Computed values

Calculations on KInBrCl (P4mm) with r²SCAN+rVV10 yield a mean electron effective mass of 0.33 electron masses.

Calculations on Ce2Hf2O7 (Fd-3m) with r²SCAN+U yield a mean electron effective mass of 9.60 electron masses.

With r²SCAN+rVV10, we obtain for YInI₄ (C2/m) a mean electron effective mass of 0.85 electron masses.

With r²SCAN+U+rVV10, we obtain for Cs₂FeSnBr₆ (Immm) a mean electron effective mass of 1.20 electron masses.

Calculations on Zr₆AsCl₁₅ (Im3̄m) with r²SCAN yield a mean electron effective mass of 1.20 electron masses.

Calculations on Fe₆O₇F₅ (Pm) with r²SCAN+U yield a mean electron effective mass of 1.30 electron masses.

With r²SCAN, we obtain for Rb3LuSi2O7 (P63/mmc) a mean electron effective mass of 0.55 electron masses.

Calculations on KV2(PO4)3 (Cc) with r²SCAN+U yield a mean electron effective mass of 11.00 electron masses.